Q: What does r2SCAN give for HfCa₃Sr₃O₈ (space group C2/m)?
A: The mean atomic volume is 16.0 Å3/atom.

Task: estimate the rigid-ion Morse (force field) result for ordered Sr₀.₈Ca₀.₂O (space group I4/m).
Answer: mean atomic volume 16.3 Å3/atom